Simulation summary

Formula, Space group, Functional, Result
Pd3Al2, P63/mmc, r²SCAN, mean Bader effective charge QB of Pd -1.16 e; mean Bader effective charge QB of Al 1.74 e
Y4CuSe3, Cmmm, r²SCAN, mean Bader effective charge QB of Y 1.69 e; mean Bader effective charge QB of Cu -2.05 e; mean Bader effective charge QB of Se -1.57 e
MoNi9Zn2, P4/mmm, r²SCAN, mean Bader effective charge QB of Mo 0.80 e; mean Bader effective charge QB of Ni -0.16 e; mean Bader effective charge QB of Zn 0.31 e
calcium manganese antimonide (Ca2MnSb2), "Cmc21, no. 36", r2SCAN+rVV10, mean Bader effective charge QB of Ca 1.41 e; mean Bader effective charge QB of Mn 0.59 e; mean Bader effective charge QB of Sb -1.71 e
indium hafnium tantalum oxide (InHfTaO6), "P-31c, no. 163", r²SCAN, mean Bader effective charge QB of In 2.06 e; mean Bader effective charge QB of Hf 2.69 e; mean Bader effective charge QB of Ta 3.00 e; mean Bader effective charge QB of O -1.29 e
MgAu2Zn4, P42/mnm, r²SCAN, mean Bader effective charge QB of Mg 1.61 e; mean Bader effective charge QB of Au -1.30 e; mean Bader effective charge QB of Zn 0.25 e
rubidium sodium indium arsenide (Rb2NaInAs2), "Ibam, no. 72", r2SCAN+rVV10, mean Bader effective charge QB of Rb 0.73 e; mean Bader effective charge QB of Na 0.79 e; mean Bader effective charge QB of In 0.64 e; mean Bader effective charge QB of As -1.45 e
Ni6AlAs, P4/mmm, r²SCAN, mean Bader effective charge QB of Ni -0.32 e; mean Bader effective charge QB of Al 2.05 e; mean Bader effective charge QB of As -0.12 e
C6H6ClNO2, "P21/c, no. 14", r2SCAN+rVV10, mean Bader effective charge QB of C 0.51 e; mean Bader effective charge QB of H 0.15 e; mean Bader effective charge QB of O -1.19 e; mean Bader effective charge QB of N -1.36 e; mean Bader effective charge QB of Cl -0.25 e
La2FeO5, Pnma, r2SCAN+U, mean Bader effective charge QB of La 2.17 e; mean Bader effective charge QB of Fe 1.87 e; mean Bader effective charge QB of O -1.24 e
barium ruthenium vanadium oxide (BaRuVO6), "P312, no. 149", r²SCAN, mean Bader effective charge QB of Ba 1.71 e; mean Bader effective charge QB of Ru 2.15 e; mean Bader effective charge QB of V 2.35 e; mean Bader effective charge QB of O -1.04 e
LaSeS, "P21/c, no. 14", r²SCAN, mean Bader effective charge QB of La 1.90 e; mean Bader effective charge QB of Se -0.60 e; mean Bader effective charge QB of S -1.29 e
thallium indium sulfide-III, -, r²SCAN, mean Bader effective charge QB of Tl 0.61 e; mean Bader effective charge QB of In 1.43 e; mean Bader effective charge QB of S -1.02 e
BeTe, R-3m, r2SCAN+rVV10, mean Bader effective charge QB of Be 1.56 e; mean Bader effective charge QB of Te -1.56 e
intermetallic Y4Ru3Pt, "Pmmm, no. 47", r²SCAN, mean Bader effective charge QB of Y 1.57 e; mean Bader effective charge QB of Ru -1.51 e; mean Bader effective charge QB of Pt -1.74 e
Sc3FeC3, Cmcm, r²SCAN, mean Bader effective charge QB of Sc 1.68 e; mean Bader effective charge QB of Fe 0.27 e; mean Bader effective charge QB of C -1.77 e
intermetallic RhCu5Zn2, "Pbam, no. 55", r²SCAN, mean Bader effective charge QB of Rh -0.55 e; mean Bader effective charge QB of Cu -0.02 e; mean Bader effective charge QB of Zn 0.31 e
potassium iron bromide (KFe2Br8), "C2/m, no. 12", r2SCAN+U+rVV10, mean Bader effective charge QB of K 0.86 e; mean Bader effective charge QB of Fe 1.39 e; mean Bader effective charge QB of Br -0.46 e
intermetallic AgAu2Zn4, "P21/m, no. 11", r²SCAN, mean Bader effective charge QB of Ag 0.01 e; mean Bader effective charge QB of Au -0.62 e; mean Bader effective charge QB of Zn 0.31 e
C17H16O4, "P1, no. 1", r2SCAN+rVV10, mean Bader effective charge QB of C 0.22 e; mean Bader effective charge QB of H 0.06 e; mean Bader effective charge QB of O -1.15 e
Ca3Ni4Al4, I-43m, r²SCAN, mean Bader effective charge QB of Ca 1.33 e; mean Bader effective charge QB of Ni -1.92 e; mean Bader effective charge QB of Al 0.93 e
intermetallic Nb2Ru3Ir3, "Pmmm, no. 47", r²SCAN, mean Bader effective charge QB of Nb 1.52 e; mean Bader effective charge QB of Ru -0.23 e; mean Bader effective charge QB of Ir -0.78 e
Ru2AlGe, P4/mmm, r²SCAN, mean Bader effective charge QB of Ru -1.22 e; mean Bader effective charge QB of Al 2.14 e; mean Bader effective charge QB of Ge 0.31 e
intermetallic Sr2Ca3Zn4, "P21/c, no. 14", r²SCAN, mean Bader effective charge QB of Sr 1.27 e; mean Bader effective charge QB of Ca 1.26 e; mean Bader effective charge QB of Zn -1.58 e
strontium cobalt manganese oxide (Sr3CoMn2O9), "C2/m, no. 12", r2SCAN+U, mean Bader effective charge QB of Sr 1.63 e; mean Bader effective charge QB of Co 1.76 e; mean Bader effective charge QB of Mn 2.00 e; mean Bader effective charge QB of O -1.18 e
C14H20O2, "P-1, no. 2", r2SCAN+rVV10, mean Bader effective charge QB of C 0.12 e; mean Bader effective charge QB of H 0.04 e; mean Bader effective charge QB of O -1.24 e
Rb2Li2PdO4, C2/m, r²SCAN, mean Bader effective charge QB of Rb 0.82 e; mean Bader effective charge QB of Li 0.87 e; mean Bader effective charge QB of Pd 1.34 e; mean Bader effective charge QB of O -1.18 e
barium calcium tin oxide (Ba4CaSn3O12), "Im-3m, no. 229", r²SCAN, mean Bader effective charge QB of Ba 1.60 e; mean Bader effective charge QB of Ca 1.56 e; mean Bader effective charge QB of Sn 2.55 e; mean Bader effective charge QB of O -1.30 e
Sc3ON2, "Immm, no. 71", r²SCAN, mean Bader effective charge QB of Sc 1.81 e; mean Bader effective charge QB of O -1.51 e; mean Bader effective charge QB of N -1.95 e
lithium zirconium nitride (LiZr2N3), "Immm, no. 71", r²SCAN, mean Bader effective charge QB of Li 0.89 e; mean Bader effective charge QB of Zr 2.33 e; mean Bader effective charge QB of N -1.85 e
Cs4UO2(CO3)3, "C2/c, no. 15", r²SCAN, mean Bader effective charge QB of Cs 0.90 e; mean Bader effective charge QB of U 3.00 e; mean Bader effective charge QB of C 2.33 e; mean Bader effective charge QB of O -1.24 e
calcium nickel germanide (Ca2Ni12Ge7), "P-6, no. 174", r²SCAN, mean Bader effective charge QB of Ca 1.37 e; mean Bader effective charge QB of Ni -0.15 e; mean Bader effective charge QB of Ge -0.13 e